Task: estimate the r²SCAN + SOC result for hole carriers in ZnSnAsP (#160) (remark: The undoped crystal's own electrons and holes change the coefficient by 10 μV/K or more up to 10¹⁹ per cm³ at 600 K and up to 10¹⁹ at 900 K, and the second set's often at heavier doping and lower temperature too. Those values, of which some even have their sign reversed, hang on the gap, and on giving electrons and holes the same relaxation time. r2SCAN usually makes a gap too narrow. HSE06 gives these bands a gap of 0.57 eV).
Answer: Seebeck coefficient at 600 K and a carrier concentration of 1e+18 cm⁻³ -20 uV/K, Seebeck coefficient at 600 K and a carrier concentration of 1e+19 cm⁻³ 331 uV/K, Seebeck coefficient at 600 K and a carrier concentration of 1e+20 cm⁻³ 190 uV/K and Seebeck coefficient at 600 K and a carrier concentration of 1e+21 cm⁻³ 58 uV/K

Q: What does r²SCAN + SOC give for hole carriers in β-Ca$_3$Al$_2$N$_4$?
A: The Seebeck coefficient at 600 K and a carrier concentration of 1e+18 cm⁻³ is 675 uV/K, the Seebeck coefficient at 600 K and a carrier concentration of 1e+19 cm⁻³ is 477 uV/K, the Seebeck coefficient at 600 K and a carrier concentration of 1e+20 cm⁻³ is 284 uV/K and the Seebeck coefficient at 600 K and a carrier concentration of 1e+21 cm⁻³ is 119 uV/K.

Task: estimate the HSE06 + SOC result for holes in MgMoO4 (I41/amd).
Answer: Seebeck coefficient at 600 K and a carrier concentration of 1e+18 cm⁻³ 864 uV/K, Seebeck coefficient at 600 K and a carrier concentration of 1e+19 cm⁻³ 665 uV/K, Seebeck coefficient at 600 K and a carrier concentration of 1e+20 cm⁻³ 467 uV/K and Seebeck coefficient at 600 K and a carrier concentration of 1e+21 cm⁻³ 270 uV/K

Task: estimate the HSE06 + SOC result for electron transport in Zn$_3$TeS$_2$ (#9).
Answer: Seebeck coefficient at 600 K and a carrier concentration of 1e+18 cm⁻³ -358 uV/K, Seebeck coefficient at 600 K and a carrier concentration of 1e+19 cm⁻³ -174 uV/K and Seebeck coefficient at 600 K and a carrier concentration of 1e+20 cm⁻³ -53 uV/K

Q: What does r²SCAN + SOC give for electron transport in Ba$_3$Sr$_3$As$_4$P$_2$ (#189) (remark: The undoped crystal's own electrons and holes change the coefficient by 10 μV/K or more up to 10¹⁸ per cm³ at 600 K and up to 10¹⁹ at 900 K, and the second set's often at heavier doping and lower temperature too. Those values hang on the gap, and on giving electrons and holes the same relaxation time. r2SCAN usually makes a gap too narrow. HSE06 gives these bands a gap of 0.87 eV)?
A: The Seebeck coefficient at 600 K and a carrier concentration of 1e+18 cm⁻³ is -498 uV/K, the Seebeck coefficient at 600 K and a carrier concentration of 1e+19 cm⁻³ is -327 uV/K, the Seebeck coefficient at 600 K and a carrier concentration of 1e+20 cm⁻³ is -157 uV/K and the Seebeck coefficient at 600 K and a carrier concentration of 1e+21 cm⁻³ is -71 uV/K.

Task: estimate the HSE06 + SOC result for electron transport in ThB$_2$O$_5$ (#15).
Answer: Seebeck coefficient at 600 K and a carrier concentration of 1e+18 cm⁻³ -562 uV/K, Seebeck coefficient at 600 K and a carrier concentration of 1e+19 cm⁻³ -367 uV/K, Seebeck coefficient at 600 K and a carrier concentration of 1e+20 cm⁻³ -190 uV/K and Seebeck coefficient at 600 K and a carrier concentration of 1e+21 cm⁻³ -72 uV/K

Task: estimate the r²SCAN + SOC result for electrons in K4Na2TeO6 (P21/c).
Answer: Seebeck coefficient at 600 K and a carrier concentration of 1e+18 cm⁻³ -484 uV/K, Seebeck coefficient at 600 K and a carrier concentration of 1e+19 cm⁻³ -288 uV/K and Seebeck coefficient at 600 K and a carrier concentration of 1e+20 cm⁻³ -117 uV/K

Task: estimate the r²SCAN + SOC result for electron transport in Zn$_3$Al$_2$S$_6$ (#146).
Answer: Seebeck coefficient at 600 K and a carrier concentration of 1e+18 cm⁻³ -409 uV/K, Seebeck coefficient at 600 K and a carrier concentration of 1e+19 cm⁻³ -220 uV/K and Seebeck coefficient at 600 K and a carrier concentration of 1e+20 cm⁻³ -103 uV/K

Task: estimate the HSE06 + SOC result for electron transport in AgBiMo$_4$O$_{14}$ (#79).
Answer: Seebeck coefficient at 600 K and a carrier concentration of 1e+18 cm⁻³ -711 uV/K, Seebeck coefficient at 600 K and a carrier concentration of 1e+19 cm⁻³ -512 uV/K, Seebeck coefficient at 600 K and a carrier concentration of 1e+20 cm⁻³ -315 uV/K and Seebeck coefficient at 600 K and a carrier concentration of 1e+21 cm⁻³ -123 uV/K

Q: What does r²SCAN + SOC give for holes in AgZn2GaO4 (I-42m) (remark: The undoped crystal's own electrons and holes change the coefficient by 10 μV/K or more up to 10¹⁹ per cm³ at 600 K and up to 10²⁰ at 900 K, and the second set's often at heavier doping and lower temperature too. Those values, of which some even have their sign reversed, hang on the gap, and on giving electrons and holes the same relaxation time. r2SCAN usually makes a gap too narrow. HSE06 gives these bands a gap of 1.60 eV)?
A: The Seebeck coefficient at 600 K and a carrier concentration of 1e+18 cm⁻³ is -277 uV/K, the Seebeck coefficient at 600 K and a carrier concentration of 1e+19 cm⁻³ is 258 uV/K, the Seebeck coefficient at 600 K and a carrier concentration of 1e+20 cm⁻³ is 427 uV/K and the Seebeck coefficient at 600 K and a carrier concentration of 1e+21 cm⁻³ is 236 uV/K.

Q: What does HSE06 + SOC give for hole carriers in Ag$_2$MgSiSe$_3$S (#8)?
A: The Seebeck coefficient at 600 K and a carrier concentration of 1e+18 cm⁻³ is 678 uV/K, the Seebeck coefficient at 600 K and a carrier concentration of 1e+19 cm⁻³ is 480 uV/K, the Seebeck coefficient at 600 K and a carrier concentration of 1e+20 cm⁻³ is 286 uV/K and the Seebeck coefficient at 600 K and a carrier concentration of 1e+21 cm⁻³ is 116 uV/K.

Task: estimate the HSE06 + SOC result for hole carriers in orthorhombic CuS (#63).
Answer: Seebeck coefficient at 600 K and a carrier concentration of 1e+18 cm⁻³ 10 uV/K, Seebeck coefficient at 600 K and a carrier concentration of 1e+19 cm⁻³ 10 uV/K, Seebeck coefficient at 600 K and a carrier concentration of 1e+20 cm⁻³ 10 uV/K and Seebeck coefficient at 600 K and a carrier concentration of 1e+21 cm⁻³ 8 uV/K

Q: What does HSE06 + SOC give for hole carriers in YScO$_2$Se (#11)?
A: The Seebeck coefficient at 600 K and a carrier concentration of 1e+18 cm⁻³ is 633 uV/K, the Seebeck coefficient at 600 K and a carrier concentration of 1e+19 cm⁻³ is 435 uV/K, the Seebeck coefficient at 600 K and a carrier concentration of 1e+20 cm⁻³ is 242 uV/K and the Seebeck coefficient at 600 K and a carrier concentration of 1e+21 cm⁻³ is 75 uV/K.

Q: What does r²SCAN + SOC give for electron transport in Sr$_2$GaSbO$_6$ (#225)?
A: The Seebeck coefficient at 600 K and a carrier concentration of 1e+18 cm⁻³ is -396 uV/K, the Seebeck coefficient at 600 K and a carrier concentration of 1e+19 cm⁻³ is -206 uV/K and the Seebeck coefficient at 600 K and a carrier concentration of 1e+20 cm⁻³ is -67 uV/K.

Task: estimate the r²SCAN + SOC result for electron transport in Ba$_2$Zr$_7$O$_{16}$ (#148).
Answer: Seebeck coefficient at 600 K and a carrier concentration of 1e+18 cm⁻³ -720 uV/K, Seebeck coefficient at 600 K and a carrier concentration of 1e+19 cm⁻³ -522 uV/K, Seebeck coefficient at 600 K and a carrier concentration of 1e+20 cm⁻³ -323 uV/K and Seebeck coefficient at 600 K and a carrier concentration of 1e+21 cm⁻³ -123 uV/K

Task: estimate the HSE06 + SOC result for electrons in Ga8SbAs7 (F-43m).
Answer: Seebeck coefficient at 600 K and a carrier concentration of 1e+18 cm⁻³ -241 uV/K and Seebeck coefficient at 600 K and a carrier concentration of 1e+19 cm⁻³ -96 uV/K